When the surface reaction SiBrI(a) → SiBr(a) + I(a) on the Si termination of TiSi(210) (unit cell axes b < c < a) is calculated with rev-vdW-DF2, the Si–I distance in the transition state, breaking bond is 3.37 Å, the imaginary frequency of the transition state (magnitude, rigid slab) is 85 cm⁻¹, the q_ads(TS), net Bader charge is -0.74 e and the ZPE(TS) − ZPE(reactant state) is -0.01 eV.

When SiFI2(ads) → SiFI(ads) + I(ads) on Si-terminated NiSi2(111) is calculated with rev-vdW-DF2, the Si–I distance in the transition state, breaking bond is 2.81 Å, the imaginary frequency of the transition state (magnitude, rigid slab) is 50 cm⁻¹, the q_ads(TS), net Bader charge is -0.25 e and the ZPE(TS) − ZPE(reactant state) is -0.02 eV.

When SiCl2I* dissociation to SiCl2* + I* on Ni-terminated δ-Ni2Si(100) (cell axes ordered b < a < c) is calculated with rev-vdW-DF2, the Si–I distance in the transition state, breaking bond is 3.70 Å, the imaginary frequency of the transition state (magnitude, rigid slab) is 33 cm⁻¹, the q_ads(TS), net Bader charge is -0.16 e and the ZPE(TS) − ZPE(reactant state) is -0.01 eV.

When the TiSi2(131) surface step SiF2I(ad) → SiF2(ad) + I(ad) (Strukturbericht C54, Si/Ti-terminated, cell edges a < b < c) is calculated with rev-vdW-DF2, the Si–I distance in the transition state, breaking bond is 3.27 Å, the imaginary frequency of the transition state (magnitude, rigid slab) is 57 cm⁻¹, the q_ads(TS), net Bader charge is -0.83 e and the ZPE(TS) − ZPE(reactant state) is -0.01 eV.

When the surface reaction SiF3I* → SiF3* + I* on the Si-terminated IrSi(011) surface (axes b < a < c) is calculated with rev-vdW-DF2, the Si–I distance in the transition state, breaking bond is 2.57 Å, the imaginary frequency of the transition state (magnitude, rigid slab) is 83 cm⁻¹, the q_ads(TS), net Bader charge is -0.11 e and the ZPE(TS) − ZPE(reactant state) is -0.02 eV.

When the reaction SiIOH* → SiOH* + I* on Si-terminated Mo3Si(110) is calculated with rev-vdW-DF2, the Si–I distance in the transition state, breaking bond is 3.10 Å, the imaginary frequency of the transition state (magnitude, rigid slab) is 120 cm⁻¹, the q_ads(TS), net Bader charge is -0.32 e and the ZPE(TS) − ZPE(reactant state) is -0.02 eV.

When SiFI2(ads) → SiFI(ads) + I(ads) on Si-terminated TaSi2(10-12) is calculated with rev-vdW-DF2, the Si–I distance in the transition state, breaking bond is 3.38 Å, the imaginary frequency of the transition state (magnitude, rigid slab) is 44 cm⁻¹, the q_ads(TS), net Bader charge is -0.52 e and the ZPE(TS) − ZPE(reactant state) is -0.01 eV.

We ran rev-vdW-DF2 on the reaction SiFI2* → SiFI* + I* on Si-terminated CoSi2(111) and found that its Si–I distance in the transition state, breaking bond is 2.71 Å, its imaginary frequency of the transition state (magnitude, rigid slab) is 20 cm⁻¹, its q_ads(TS), net Bader charge is -0.08 e and its ZPE(TS) − ZPE(reactant state) is -0.01 eV.

When the decomposition of adsorbed SiI2OC(CH3)(CHC(CH3)(O)) to adsorbed SiIOC(CH3)(CHC(CH3)(O)) and an adsorbed iodine atom on the silicon-terminated (011) surface of RhSi in the MnP structure (indexed with b < a < c) is calculated with rev-vdW-DF2 (remark: the barrier may be too low, as DFT didn't follow the whole path), the Si–I distance in the transition state, breaking bond is 3.15 Å, the imaginary frequency of the transition state (magnitude, rigid slab) is 52 cm⁻¹, the q_ads(TS), net Bader charge is -1.05 e and the ZPE(TS) − ZPE(reactant state) is -0.01 eV.